Computed values

LDA run on cubic CaAgZn4 (F-43m, No. 216), neutral zinc vacancy, 24-atom cell, from the pure elements (remark: doubtful: it includes the strain energy of another functional's geometry) finished: formation energy = 0.41 eV
TASK run on CaBe2N2 (I4/mcm), (100) surface, 5.5 Å film finished: electron affinity = 1.33 eV
HSE06 run on monoclinic Zr2IrP(001) slab (P21/m, No. 11), 14.1 Å film finished: work function = 2.24 eV
PBEsol run on monoclinic Sc6GeSe2S3 (C2/m, No. 12) finished: elastic Debye temperature = 450.8 K
r2SCAN run on hexagonal La3MnGaSe7 (P63, No. 173), tellurium substituting for selenium (site 2 of 3), 1 in 28 (remark: not the ground state) finished: net spin moment of the cell = 20 μB, largest spin moment on one atom = 4.472 μB
PBEsol run on orthorhombic NaAgN2O4(100) slab (Fdd2, No. 43), 3.8 Å film finished: surface energy = 0.11 J/m²
PBEsol0 run on layered perovskite Sr2Nb2O7 (Cmc21, No. 36) finished: theoretical band gap = 4.87 eV; vs expt.: band gap 3.9 eV (layered perovskite)
PBEsol run on orthorhombic Cd3STe2(010) slab (Imm2, No. 44), 13.3 Å film finished: theoretical smallest direct gap = 1.049 eV
HSE06 run on hexagonal Sc6RuP2(10-10) slab (P-62m, No. 189), 12.4 Å film finished: density of states within about 0.2 eV of the Fermi level = 0.626 states/eV per atom
r2SCAN run on tetragonal KMnCl3(100) slab (P4/mbm, No. 127), 10.3 Å film (remark: not the ground state) finished: theoretical band gap = 2.34 eV
PBEsol run on MnPt2Se6, neutral Se vacancy (next to 1 Mn and 2 Pt) in a sheet, 27-atom cell finished: work function = 5.34 eV
rVV10 run on trigonal Mg2Ga2S5 (P-3m1, No. 164) finished: volume = 20.6 Å³ per atom
SevenNet-l3i5 (machine-learned potential) run on IrBi2 (C2/m) finished: shear modulus (Hill average) = 8.79 GPa, Young's modulus (Hill average) = 24.60 GPa, Poisson's ratio (Hill average) = 0.399, longitudinal speed of sound in a polycrystal = 2.022 km/s, transverse speed of sound in a polycrystal = 0.829 km/s, elastic Debye temperature = 93.83 K
OFR2 run on monoclinic BaS6 (C2/c, No. 15) finished: formation energy = -0.64 eV per atom
HSE03 run on AlB2-type ZrB2 (P6/mmm), Co substituting for Zr, 1 in 8 finished: density of states within about 0.4 eV of the Fermi level = 0.138 states/eV per atom, spin polarisation near the Fermi level = -16.28 %, net spin moment of the cell = 2.925 μB, largest spin moment on one atom = 2.348 μB
r2SCAN run on hexagonal B4As3P (P63mc, No. 186) finished: hole mass (harmonic mean over directions) = 0.297 m_e, energy of mixing from BP and BAs in the P63mc structure = 5.860 meV/atom
rSCAN run on scheelite-type BaWO4(001) slab (I41/a, No. 88), 12.5 Å film finished: ionization energy = 7.28 eV
r²SCAN+SOC run on Ta3Ge2 (P4/mbm), (100) surface, 13.6 Å film finished: surface energy = 2.13 J/m²
PBEsol run on tetragonal Li2AlGaTe4 (I-4, No. 82) finished: static dielectric constant = 9.2
SG4 run on InSb-IV (Cmcm, No. 63), niobium substituting for indium (site 1 of 2), 1 in 12 (remark: doubtful: it includes the strain energy of another functional's geometry) finished: substitution energy = 1.07 eV
r2SCAN run on tetragonal YbAg2Si2 (I4/mmm, No. 139) (remark: doubtful: the average over energy may be far from the value at the Fermi level itself, and can even change the other way) finished: density of states within about 0.4 eV of the Fermi level = 2.320 states/eV per atom
PBEsol+D3(BJ) run on wurtzite-stannite Cu2CdGeSe4(110) slab, 10.4 Å film finished: theoretical band gap = 0.68 eV; vs expt.: bulk Cu2CdGeSe4 (orthorhombic, Pmn21): band gap 1.2 eV
sX-LDA run on trigonal GaAl3AsSb3(11-20) slab (P3m1, No. 156), 6.4 Å film finished: ionization energy = 5.52 eV
AM05 run on tetragonal ScPd5Zn4 (P4/mmm, No. 123) finished: theoretical band gap = 0.00 eV
LDA run on tetragonal AgBiW2O8 (I-4, No. 82), neutral native oxygen interstitial, 24-atom cell, from the pure elements (remark: doubtful: it includes the strain energy of another functional's geometry) finished: formation energy = 1.26 eV
PBEsol run on orthorhombic W3RhB3 (Cmcm, No. 63), carbon substituting for boron (next to 2 B), 1 in 18 finished: substitution energy = 2.35 eV
LDA run on tetragonal Nb8Au(110) slab (I4/mmm, No. 139), 13.7 Å film finished: work function = 4.29 eV
BEEF-vdW run on tetragonal CaBi(110) slab (P4/mmm, No. 123), 7.9 Å film finished: work function = 3.45 eV
N12 run on layered perovskite Rb2NiF4 finished: largest spin moment on one atom = 1.533 μB
PBEsol run on HfTi2N2 (Immm), (100) surface, 9.3 Å film finished: density of states within about 0.2 eV of the Fermi level = 0.635 states/eV per atom
revPBE0 run on monoclinic Pt2SSe2Te (P21, No. 4), phosphorus substituting for selenium (next to 2 Pt and 1 Te), 6.25% P (remark: doubtful) finished: theoretical widest gap near the Fermi level = 1.163 eV
HSE03 run on rhombohedral Co3Ni (R-3m, No. 166) finished: theoretical band gap = 0.00 eV